Relaxed structures from a DFT study of the ligand transfer F* + SnCl4 → Cl* + SnFCl3, which hands Cl to a top La atom (originally bonded to 9 F) on LaF3(0001)

They can include metastable forms and reference structures, such as a clean host or a free molecule. Learned potentials proposed many of the starting structures, and made any amorphous part.

A slab (Cl4F81La27Sn), relaxed in r2SCAN+rVV10 with the first 24 atoms held:
113
Lattice="12.3864 0 0 6.1932 10.727 0 0 0 27.5" pbc="T T F"
F 9.851 0.834 6.003
F 6.738 0.966 6.004
F 1.99 1.778 6.003
F 3.66 4.408 6.004
F 12.938 4.535 6
F 8.18 5.353 6.004
F 9.845 7.982 6
F 6.738 8.114 6.003
F 14.376 8.937 6
F 10.323 3.577 6.57
F 16.513 7.152 6.57
F 10.322 10.725 6.57
F 0 0 7.025
F 6.193 3.575 7.03
F 12.386 7.151 7.018
La 8.314 2.275 7.205
La 4.007 2.389 7.205
La 12.455 2.486 7.204
La 14.505 5.848 7.205
La 10.198 5.968 7.205
La 6.259 6.062 7.205
La 8.312 9.424 7.204
La 16.392 9.543 7.204
La 12.455 9.638 7.205
F 8.259 0 8.024
F 14.449 3.576 8.022
F 8.257 7.151 8.022
F 2.284 0.908 8.41
F 5.835 1.141 8.413
F 10.459 1.52 8.405
F 8.479 4.485 8.408
F 12.031 4.718 8.402
F 4.263 5.1 8.427
F 14.671 8.062 8.404
F 5.836 8.296 8.405
F 10.456 8.679 8.409
F 8.088 2.164 9.605
F 12.657 2.339 9.607
F 4.017 2.644 9.607
F 14.264 5.753 9.608
F 6.477 5.931 9.606
F 10.231 6.222 9.6
F 8.082 9.322 9.603
F 12.659 9.487 9.604
F 16.419 9.788 9.616
F 10.319 3.577 10.331
F 4.129 7.135 10.342
F 4.129 0.01 10.359
La 2.108 1.208 10.84
La 6.18 1.156 10.842
La 10.291 1.232 10.833
La 12.364 4.729 10.825
La 8.303 4.782 10.828
La 6.178 8.293 10.829
La 14.496 8.342 10.83
La 10.294 8.383 10.837
La 4.098 4.79 10.875
F 6.199 3.582 10.966
F 12.385 7.152 11.002
F 18.572 10.724 11.003
F 14.438 3.585 11.278
F 8.261 7.155 11.262
F 14.457 10.72 11.271
F 10.375 5.661 12.043
F 4.195 2.143 12.06
F 12.098 2.494 12.06
F 8.476 2.6 12.06
F 5.899 6.048 12.068
F 14.693 6.159 12.066
F 16.572 9.175 12.076
F 12.103 9.636 12.054
F 8.481 9.735 12.055
F 10.239 0.882 13.236
F 6.497 1.279 13.246
F 1.844 1.417 13.246
F 12.647 4.906 13.253
F 8.058 5.033 13.25
F 10.254 8.048 13.26
F 6.514 8.381 13.257
F 14.212 8.508 13.261
F 4.044 4.504 13.356
F 4.127 0.022 13.66
F 10.318 3.558 13.666
F 4.136 7.094 13.793
La 4.103 2.271 14.497
La 8.365 2.409 14.472
La 12.298 2.45 14.469
La 10.306 5.826 14.451
La 14.478 6.032 14.475
La 6.191 6.065 14.483
La 16.493 9.419 14.465
La 8.373 9.584 14.461
La 12.291 9.621 14.459
F 12.383 -0.001 14.766
F 6.198 3.603 14.782
F 12.36 7.166 14.842
F 14.434 3.602 14.944
F 8.291 7.165 14.994
F 14.454 10.722 14.952
F 5.707 0.906 15.648
F 8.766 4.439 15.649
F 2.52 0.864 15.654
F 10.35 1.762 15.661
F 11.843 4.48 15.658
F 5.675 8.117 15.669
F 14.96 8.064 15.672
F 10.348 8.994 15.674
F 4.145 5.305 15.863
Cl 4.15 2.73 17.638
Cl 6.371 5.76 17.644
Cl 14.296 5.749 17.656
Sn 4.141 5.04 17.964
Cl 4.15 5.312 20.27

A slab (Cl4F81La27Sn), relaxed in r2SCAN+rVV10 with the first 24 atoms held:
113
Lattice="12.3864 0 0 6.1932 10.727 0 0 0 27.5" pbc="T T F"
F 9.851 0.834 6.003
F 6.738 0.966 6.004
F 1.99 1.778 6.003
F 3.66 4.408 6.004
F 12.938 4.535 6
F 8.18 5.353 6.004
F 9.845 7.982 6
F 6.738 8.114 6.003
F 14.376 8.937 6
F 10.323 3.577 6.57
F 16.513 7.152 6.57
F 10.322 10.725 6.57
F 0 0 7.025
F 6.193 3.575 7.03
F 12.386 7.151 7.018
La 8.314 2.275 7.205
La 4.007 2.389 7.205
La 12.455 2.486 7.204
La 14.505 5.848 7.205
La 10.198 5.968 7.205
La 6.259 6.062 7.205
La 8.312 9.424 7.204
La 16.392 9.543 7.204
La 12.455 9.638 7.205
F 8.255 0.001 8.02
F 2.069 3.577 8.017
F 8.255 7.148 8.017
F 2.277 0.905 8.429
F 5.834 1.142 8.409
F 10.464 1.523 8.413
F 8.484 4.479 8.413
F 12.034 4.727 8.408
F 4.266 5.104 8.407
F 14.658 8.059 8.404
F 5.837 8.3 8.408
F 10.465 8.669 8.403
F 8.088 2.163 9.604
F 12.674 2.374 9.607
F 4.027 2.646 9.609
F 14.288 5.736 9.609
F 6.471 5.921 9.601
F 10.213 6.213 9.607
F 8.107 9.286 9.605
F 12.655 9.505 9.618
F 16.387 9.787 9.604
F 4.132 7.156 10.342
F 4.111 0.008 10.354
F 10.331 3.569 10.371
La 6.171 1.151 10.832
La 10.291 1.216 10.842
La 12.382 4.72 10.841
La 4.102 4.806 10.826
La 8.307 4.775 10.838
La 6.19 8.294 10.827
La 10.282 8.379 10.829
La 14.502 8.356 10.833
La 2.097 1.215 10.875
F 6.197 10.719 10.905
F 6.193 3.577 10.97
F 12.388 7.159 10.968
F 8.246 0 11.272
F 2.078 3.582 11.287
F 8.259 7.144 11.267
F 5.904 6.039 12.047
F 4.2 2.083 12.07
F 12.139 2.41 12.064
F 8.466 2.594 12.056
F 10.408 5.671 12.062
F 14.671 6.173 12.064
F 16.623 9.255 12.062
F 12.04 9.642 12.081
F 8.452 9.763 12.071
F 10.184 0.886 13.246
F 12.727 4.786 13.244
F 14.256 8.632 13.233
F 6.472 1.281 13.265
F 4.068 4.476 13.257
F 8.056 5.007 13.264
F 10.137 8.043 13.252
F 6.544 8.345 13.252
F 1.901 1.436 13.359
F 10.345 3.57 13.662
F 16.498 7.166 13.667
F 4.073 0.016 13.793
La 4.168 2.323 14.476
La 8.386 2.415 14.459
La 12.312 2.478 14.5
La 10.29 5.841 14.465
La 14.558 5.984 14.472
La 6.09 6.052 14.454
La 16.464 9.434 14.475
La 8.35 9.475 14.484
La 12.306 9.62 14.47
F 12.388 7.153 14.679
F 6.211 10.714 14.73
F 6.216 3.591 14.799
F 8.245 0.004 15.01
F 2.1 3.574 14.997
F 8.247 7.114 15.042
F 10.332 1.754 15.644
F 5.644 8.085 15.649
F 5.679 0.899 15.677
F 8.801 4.409 15.678
F 11.881 4.563 15.652
F 4.168 5.384 15.664
F 14.904 8.02 15.656
F 10.4 8.882 15.663
F 2.517 0.9 15.865
Cl 12.668 2.175 17.644
Cl 7.995 9.47 17.636
Cl 4.012 2.621 17.667
Sn 2.291 1.035 17.966
Cl 2.53 0.873 20.27

A slab (ClF80La27), relaxed in r2SCAN+rVV10 with the first 24 atoms held:
108
Lattice="12.3864 0 0 6.1932 10.727 0 0 0 27.5" pbc="T T F"
F 9.851 0.834 6.003
F 6.738 0.966 6.004
F 1.99 1.778 6.003
F 3.66 4.408 6.004
F 12.938 4.535 6
F 8.18 5.353 6.004
F 9.845 7.982 6
F 6.738 8.114 6.003
F 14.376 8.937 6
F 10.323 3.577 6.57
F 16.513 7.152 6.57
F 10.322 10.725 6.57
F 0 0 7.025
F 6.193 3.575 7.03
F 12.386 7.151 7.018
La 8.314 2.275 7.205
La 4.007 2.389 7.205
La 12.455 2.486 7.204
La 14.505 5.848 7.205
La 10.198 5.968 7.205
La 6.259 6.062 7.205
La 8.312 9.424 7.204
La 16.392 9.543 7.204
La 12.455 9.638 7.205
F 2.06 3.569 8.007
F 8.254 7.159 8.008
F 14.457 10.725 8.002
F 2.274 0.891 8.408
F 5.844 1.173 8.423
F 10.472 1.52 8.413
F 8.449 4.47 8.408
F 12.023 4.73 8.42
F 4.286 5.081 8.398
F 14.657 8.052 8.412
F 5.834 8.316 8.415
F 10.474 8.669 8.419
F 8.151 2.113 9.617
F 12.652 2.35 9.612
F 3.955 2.609 9.607
F 14.334 5.688 9.586
F 6.47 5.989 9.606
F 10.135 6.192 9.598
F 8.107 9.315 9.63
F 12.692 9.582 9.605
F 16.387 9.785 9.62
F 10.31 3.59 10.417
F 16.503 7.139 10.387
F 10.349 10.722 10.403
F 6.187 3.571 10.732
F 12.384 7.157 10.709
La 2.117 1.197 10.833
La 10.29 1.229 10.846
La 12.393 4.73 10.843
La 4.082 4.775 10.806
La 8.28 4.795 10.827
La 6.174 8.287 10.843
La 10.283 8.355 10.84
La 14.481 8.366 10.829
La 6.216 1.15 10.861
F 6.195 10.717 10.953
F 14.432 3.553 11.234
F 8.248 7.177 11.259
F 14.474 10.717 11.312
F 14.522 6.2 12.029
F 4.292 2.124 12.087
F 12.072 2.443 12.076
F 8.342 2.628 12.091
F 10.509 5.775 12.058
F 5.896 5.926 12.075
F 16.621 9.218 12.081
F 12.122 9.489 12.066
F 8.502 9.804 12.113
F 3.687 4.437 13.157
F 8.18 5.294 13.175
F 10.187 0.893 13.279
F 6.615 1.008 13.297
F 1.894 1.534 13.27
F 12.693 4.745 13.296
F 10.18 8.093 13.302
F 6.558 8.34 13.282
F 14.296 8.535 13.285
F 10.226 3.583 13.687
F 4.178 7.06 13.688
F 4.213 0.093 13.813
F 6.173 3.576 14.163
La 14.571 5.961 14.435
La 8.315 2.314 14.514
La 3.984 2.43 14.485
La 12.232 2.475 14.474
La 10.239 5.855 14.462
La 6.235 6.019 14.489
La 16.526 9.347 14.47
La 8.431 9.608 14.504
La 12.353 9.562 14.46
F 12.382 7.117 14.71
F 6.201 10.712 14.737
F 14.532 10.592 15.042
F 14.333 3.605 15.139
F 8.307 7.226 15.132
F 4.275 5.035 15.535
F 8.407 4.493 15.556
F 2.528 0.902 15.694
F 10.335 1.804 15.712
F 11.683 4.488 15.706
F 15.009 7.892 15.697
F 5.651 8.012 15.711
F 10.439 8.981 15.714
Cl 5.974 1.278 16.285

A slab (Cl4F81La27Sn), relaxed in r2SCAN+rVV10 with the first 24 atoms held:
113
Lattice="12.3864 0 0 6.1932 10.727 0 0 0 27.5" pbc="T T F"
F 9.851 0.834 6.003
F 6.738 0.966 6.004
F 1.99 1.778 6.003
F 3.66 4.408 6.004
F 12.938 4.535 6
F 8.18 5.353 6.004
F 9.845 7.982 6
F 6.738 8.114 6.003
F 14.376 8.937 6
F 10.323 3.577 6.57
F 16.513 7.152 6.57
F 10.322 10.725 6.57
F 0 0 7.025
F 6.193 3.575 7.03
F 12.386 7.151 7.018
La 8.314 2.275 7.205
La 4.007 2.389 7.205
La 12.455 2.486 7.204
La 14.505 5.848 7.205
La 10.198 5.968 7.205
La 6.259 6.062 7.205
La 8.312 9.424 7.204
La 16.392 9.543 7.204
La 12.455 9.638 7.205
F 8.265 -0.001 8.004
F 2.062 3.569 8.012
F 8.251 7.158 8.011
F 2.28 0.896 8.4
F 5.844 1.171 8.422
F 10.464 1.528 8.413
F 8.45 4.472 8.409
F 12.023 4.728 8.417
F 4.284 5.079 8.394
F 14.659 8.056 8.405
F 5.833 8.31 8.41
F 10.473 8.664 8.432
F 8.137 2.124 9.62
F 12.647 2.339 9.605
F 3.973 2.609 9.616
F 14.332 5.694 9.585
F 6.464 5.973 9.607
F 10.135 6.191 9.605
F 8.091 9.328 9.627
F 12.699 9.585 9.604
F 16.398 9.791 9.613
F 10.308 3.6 10.42
F 16.503 7.143 10.361
F 10.349 10.707 10.384
F 12.392 7.163 10.705
La 2.12 1.191 10.817
La 10.29 1.236 10.847
F 6.178 3.567 10.793
La 12.39 4.737 10.843
La 4.081 4.789 10.803
La 8.277 4.797 10.832
La 6.167 8.292 10.83
La 14.484 8.372 10.817
La 6.209 1.14 10.861
La 10.29 8.346 10.873
F 6.194 10.719 10.98
F 2.05 3.549 11.22
F 8.24 7.183 11.262
F 14.475 10.724 11.307
F 14.539 6.218 12.031
F 4.27 2.044 12.104
F 12.068 2.455 12.063
F 8.36 2.627 12.093
F 10.52 5.817 12.072
F 5.894 5.954 12.077
F 16.611 9.213 12.065
F 12.116 9.496 12.073
F 8.522 9.799 12.108
F 3.693 4.417 13.141
F 8.176 5.294 13.175
F 10.205 0.902 13.281
F 6.619 1.009 13.315
F 1.87 1.469 13.254
F 12.728 4.729 13.261
F 6.519 8.397 13.272
F 14.317 8.585 13.266
F 10.157 8.124 13.375
F 10.225 3.612 13.684
F 4.173 7.042 13.69
F 4.23 0.034 13.95
F 6.174 3.573 14.146
La 14.565 5.938 14.438
La 8.322 2.342 14.512
La 3.987 2.415 14.482
La 12.233 2.479 14.46
La 10.228 5.869 14.498
La 6.23 6.006 14.5
La 16.526 9.333 14.458
La 8.331 9.647 14.481
La 12.457 9.567 14.493
F 12.379 7.124 14.632
F 18.55 10.722 14.772
F 14.563 10.634 15.049
F 14.347 3.591 15.111
F 8.272 7.261 15.104
F 4.275 5.015 15.529
F 8.376 4.516 15.559
F 2.477 0.945 15.666
F 10.328 1.869 15.714
F 11.761 4.481 15.651
F 14.991 7.896 15.656
F 5.647 8.011 15.698
F 10.356 8.914 15.835
Cl 5.941 1.334 16.321
F 12.527 9.003 16.956
Cl 10.561 6.405 17.686
Sn 10.788 8.716 17.861
Cl 8.641 9.607 18.083
Cl 11.691 9.229 19.916

A slab (Cl4F81La27Sn), relaxed in r2SCAN+rVV10 with the first 24 atoms held:
113
Lattice="12.3864 0 0 6.1932 10.727 0 0 0 27.5" pbc="T T F"
F 9.851 0.834 6.003
F 6.738 0.966 6.004
F 1.99 1.778 6.003
F 3.66 4.408 6.004
F 12.938 4.535 6
F 8.18 5.353 6.004
F 9.845 7.982 6
F 6.738 8.114 6.003
F 14.376 8.937 6
F 10.323 3.577 6.57
F 16.513 7.152 6.57
F 10.322 10.725 6.57
F 0 0 7.025
F 6.193 3.575 7.03
F 12.386 7.151 7.018
La 8.314 2.275 7.205
La 4.007 2.389 7.205
La 12.455 2.486 7.204
La 14.505 5.848 7.205
La 10.198 5.968 7.205
La 6.259 6.062 7.205
La 8.312 9.424 7.204
La 16.392 9.543 7.204
La 12.455 9.638 7.205
F 2.061 3.571 8.008
F 8.254 7.158 8.009
F 14.458 10.724 8.004
F 2.276 0.891 8.425
F 5.845 1.17 8.417
F 10.472 1.521 8.41
F 8.455 4.47 8.405
F 12.024 4.727 8.423
F 4.284 5.082 8.39
F 14.658 8.055 8.411
F 5.835 8.312 8.413
F 10.472 8.672 8.42
F 8.149 2.116 9.609
F 12.654 2.344 9.617
F 3.965 2.613 9.609
F 14.327 5.693 9.583
F 6.468 5.98 9.601
F 10.141 6.197 9.594
F 8.104 9.308 9.633
F 12.69 9.577 9.607
F 16.395 9.786 9.623
F 4.146 0.003 10.392
F 10.321 3.589 10.421
F 16.503 7.141 10.366
F 6.189 3.571 10.748
F 12.382 7.164 10.743
La 6.213 1.148 10.85
La 10.301 1.231 10.843
La 12.398 4.731 10.849
La 4.087 4.781 10.789
La 8.286 4.793 10.821
La 6.174 8.282 10.838
La 10.275 8.363 10.841
La 14.485 8.365 10.829
La 2.114 1.197 10.873
F 6.2 10.708 10.97
F 2.054 3.557 11.244
F 8.249 7.174 11.256
F 14.474 10.715 11.311
F 10.498 5.775 12.048
F 14.53 6.19 12.019
F 4.284 2.115 12.094
F 12.113 2.433 12.081
F 8.35 2.615 12.071
F 5.895 5.938 12.065
F 16.621 9.194 12.089
F 12.086 9.526 12.067
F 8.524 9.808 12.129
F 3.712 4.465 13.136
F 8.182 5.277 13.162
F 10.203 0.875 13.25
F 6.571 1.023 13.282
F 12.663 4.779 13.307
F 10.196 8.094 13.325
F 6.594 8.312 13.273
F 14.268 8.501 13.277
F 1.925 1.541 13.361
F 10.242 3.561 13.663
F 4.183 7.067 13.696
F 4.152 0.127 13.942
F 6.189 3.587 14.117
La 14.566 5.982 14.428
La 8.312 2.298 14.482
La 4.046 2.517 14.476
La 12.229 2.465 14.503
La 10.263 5.819 14.453
La 6.245 6.019 14.48
La 16.535 9.356 14.479
La 12.328 9.561 14.454
La 8.407 9.509 14.557
F 12.386 7.112 14.741
F 6.232 10.71 14.698
F 14.519 10.57 14.985
F 14.342 3.625 15.101
F 8.33 7.168 15.124
F 8.421 4.461 15.534
F 4.304 5.002 15.511
F 10.271 1.751 15.662
F 11.666 4.457 15.722
F 15.029 7.895 15.7
F 5.68 8.019 15.679
F 10.464 8.982 15.751
F 2.547 1.011 15.856
Cl 6.025 1.269 16.259
F 7.98 9.734 17.022
Cl 12.383 1.614 17.715
Sn 2.151 0.772 17.875
Cl 3.446 2.713 18.067
Cl 8.859 10.471 19.868
